the reaction CHCHCHCC* + O* → CCHCHCC* + OH* on the Ru(10$\bar{1}$1) surface was studied in harmonic transition-state theory on optB88-vdW//rev-vdW-DF2 (remark: the same calculation in rev-vdW-DF2 missed its lab check on barriers), where its base-10 logarithm of the per-site forward rate constant in s⁻¹ at 200 °C and unit coverages equals 1.3, its base-10 logarithm of the per-site forward rate constant in s⁻¹ at 300 °C and unit coverages equals 3.4, its base-10 logarithm of the per-site forward rate constant in s⁻¹ at 400 °C and unit coverages equals 4.8 and its common logarithm of the rate constant of the back reaction in s⁻¹ per site, at 300 °C and unit coverages equals 5.2. Within harmonic transition-state theory on RPBE//rev-vdW-DF2, the reaction CH$_3$C(CH)CH$_2$* + O* → CH$_3$C(CH)CH* + OH* on the W(110) surface is found to have a base-10 logarithm of the per-site forward rate constant in s⁻¹ at 200 °C and unit coverages of -0.3, a base-10 logarithm of the per-site forward rate constant in s⁻¹ at 300 °C and unit coverages of 2.1, a base-10 logarithm of the per-site forward rate constant in s⁻¹ at 400 °C and unit coverages of 3.8 and a common logarithm of the rate constant of the back reaction in s⁻¹ per site, at 300 °C and unit coverages of 8.3. the reaction MoCl5* → MoCl4* + Cl* on Mo(110) precovered with 7.1 CH3 per nm² (1.12 nm² cell) was studied in harmonic transition-state theory on RPBE//rev-vdW-DF2 (remark: the layer rearranges into a higher form than its reference, and a lower one may exist; may be too fast, as any rise to the separated fragments isn't counted; the reactant is unbound in this method, so this means little), where its decadic logarithm of the forward rate coefficient in s⁻¹ at 200 °C equals 9.5, its decadic logarithm of the forward rate coefficient in s⁻¹ at 300 °C equals 10.0 and its decadic logarithm of the forward rate coefficient in s⁻¹ at 400 °C equals 10.4. the reaction between surface-bound Si$_2$H$_6$ and one fluorine adatom that leaves SiH$_3$SiH$_2$ and HF adsorbed on the Si-terminated (10$\bar{1}$1) face of hexagonal MoSi$_2$ was studied in harmonic transition-state theory on RPBE//rev-vdW-DF2, where its base-10 logarithm of the per-site forward rate constant in s⁻¹ at 200 °C and unit coverages equals -5.3, its base-10 logarithm of the per-site forward rate constant in s⁻¹ at 300 °C and unit coverages equals -2.3 and its base-10 logarithm of the per-site forward rate constant in s⁻¹ at 400 °C and unit coverages equals -0.1. the reaction RhCl3* + B* → RhCl2* + BCl* on Rh(111) was studied in harmonic transition-state theory on rev-vdW-DF2 (remark: this method missed its lab check on barriers), where its base-10 logarithm of the per-site forward rate constant in s⁻¹ at 200 °C and unit coverages equals 7.8, its base-10 logarithm of the per-site forward rate constant in s⁻¹ at 300 °C and unit coverages equals 8.6, its base-10 logarithm of the per-site forward rate constant in s⁻¹ at 400 °C and unit coverages equals 9.2 and its common logarithm of the rate constant of the back reaction in s⁻¹ per site, at 300 °C and unit coverages equals 3.8. Within harmonic transition-state theory on optB88-vdW//rev-vdW-DF2, the decomposition of adsorbed Al(CH$_3$CH(CH$_2$)CH$_3$)3Cl to adsorbed Al(CH$_3$CH(CH$_2$)CH$_3$)2Cl and adsorbed CH$_3$CH(CH$_2$)CH$_3$ on RuAl(100) with Al termination (remark: the same calculation in rev-vdW-DF2 missed its lab check on barriers; only an estimate, as no saddle converged) is found to have a decadic logarithm of the forward rate coefficient in s⁻¹ at 200 °C of 5.0, a decadic logarithm of the forward rate coefficient in s⁻¹ at 300 °C of 6.5, a decadic logarithm of the forward rate coefficient in s⁻¹ at 400 °C of 7.6 and a common logarithm of the rate constant of the back reaction in s⁻¹ per site, at 300 °C and unit coverages of 2.7. Within harmonic transition-state theory on optB88-vdW//rev-vdW-DF2, Ta(NH)Cl* → TaNCl* + H* on the N-terminated ε-TaN(10$\bar{1}$1) surface (remark: the same calculation in rev-vdW-DF2 missed its lab check on barriers) is found to have a decadic logarithm of the forward rate coefficient in s⁻¹ at 200 °C of 5.1, a decadic logarithm of the forward rate coefficient in s⁻¹ at 300 °C of 6.5, a decadic logarithm of the forward rate coefficient in s⁻¹ at 400 °C of 7.4 and a common logarithm of the rate constant of the back reaction in s⁻¹ per site, at 300 °C and unit coverages of 0.0. Within harmonic transition-state theory on optB88-vdW//rev-vdW-DF2, MoO(H$_2$O)(NH$_2$)* dissociation to MoO(NH$_2$)* + H$_2$O* on β-Mo$_2$N(001) (Mo/N termination) (remark: the same calculation in rev-vdW-DF2 missed its lab check on barriers; the saddle is mainly another motion than the bond's breaking) is found to have a decadic logarithm of the forward rate coefficient in s⁻¹ at 200 °C of 10.0, a decadic logarithm of the forward rate coefficient in s⁻¹ at 300 °C of 10.6, a decadic logarithm of the forward rate coefficient in s⁻¹ at 400 °C of 11.0 and a common logarithm of the rate constant of the back reaction in s⁻¹ per site, at 300 °C and unit coverages of 9.4.